First-principles data

Q: What does HSE06 ΔSCF on r²SCAN+rVV10 geometries give for a surface Mg atom (bonded to 4 O, and to 2 F of the adsorbate; 0.2 Å above the adsorbate-free surface's top heavy atom) beside reacted CF2 (split into CO (with O from the slab, on Mg) and 2 × F (on Mg)) on clean (100)-oriented MgO surface (surface coverage 0.71 nm⁻²) (remark: its lab check passed, but had no case like this; its calibration, in a metal, may not carry over; other products may be lower)?
A: The Mg 2p3/2 binding energy (referenced to the vacuum level of the adsorbate-free surface, calibrated to one measured line) is 53.66 eV.

Task: estimate the HSE06 ΔSCF on r²SCAN+rVV10 geometries result for a Mg atom (in C6H18HfMgN3O; bonded to O and N, and to 2 O of the surface) of the adsorbed product of the step Mg-O-H* + Hf(NMe2)4 → Mg-O-Hf(NMe2)3* + HNMe2 (earlier: MgCp2 binds at O-H and loses Cp as CpH, then H2O replaces the grafted group's Cp with OH, releasing CpH) on (101) face of alpha-cristobalite SiO2 carrying 4.9 hydroxyls per square nanometre as single silanols (surface coverage 0.61 nm⁻²) (remark: its lab check passed, but had no case like this; its calibration, in a metal, may not carry over; the product may have lower forms).
Answer: Mg 2p3/2 binding energy (referenced to the vacuum level of the adsorbate-free surface, calibrated to one measured line) 55.89 eV

Task: estimate the PBEsol ΔSCF on r²SCAN+rVV10 geometries result for a Mg atom (bonded to 5 O of the surface) of the adsorbed product of the step O-H* + O-Mg(C5H5)* → (O)2Mg* + CpH (earlier: MgCp2 binds at O-H and loses Cp as CpH) on a-InGaZnO4 with OH coverage of 6.9 nm⁻² (surface coverage 0.86 nm⁻²) (remark: its lab check passed, but had no case like this; one small patch, and a learned potential made the glass; the surface is metastable, as it has a lower form; its calibration, in a metal, may not carry over; the product may have lower forms).
Answer: Mg 2p3/2 binding energy (referenced to the vacuum level of the adsorbate-free surface, calibrated to one measured line) 54.94 eV

Task: estimate the PBEsol ΔSCF on r²SCAN+rVV10 geometries result for a Mg atom (bonded to 2 C, and to 4 O of the surface) of intact adsorbed MgCp2 on a-Al2O3 with OH coverage of 7.2 nm⁻² (surface coverage 0.90 nm⁻²) (remark: its lab check passed, but had no case like this; one small patch, and a learned potential made the glass; the surface is metastable, as it has a lower form; partly dissociated, with a bond stretched by over 18%; its calibration, in a metal, may not carry over; a bond of the surface opens).
Answer: Mg 2p3/2 binding energy (referenced to the vacuum level of the adsorbate-free surface, calibrated to one measured line) 55.22 eV

Task: estimate the r²SCAN ΔSCF on r²SCAN+rVV10 geometries result for a Mg atom (bonded to 6 C, and to O and Ir of the surface) of intact adsorbed MgCp2 on Ir(111) with a quarter monolayer of O adsorbed at fcc hollows in a (2×2) pattern (surface coverage 0.98 nm⁻²) (remark: its lab check passed, but had no case like this; partly dissociated, with a bond stretched by over 18%; its calibration, in a metal, may not carry over).
Answer: Mg 2p3/2 BE (vs. EF, one-point calibration to experiment) 50.69 eV

Task: estimate the r²SCAN ΔSCF on r²SCAN+rVV10 geometries result for a Mg atom (in C5H5Mg; bonded to 5 C, and to 2 Ni of the surface) of reacted MgCp2 (split into C5H5Mg (on Ni) and C5H5 (on Ni and Si)) on pristine NiSi(010) in the Pnma setting with b as the smallest lattice parameter (surface coverage 0.89 nm⁻²) (remark: its lab check passed, but had no case like this; the thin slab distorts; the surface is metastable, as it has a lower form; its calibration, in a metal, may not carry over; other products may be lower).
Answer: Mg 2p3/2 BE (vs. EF, one-point calibration to experiment) 50.13 eV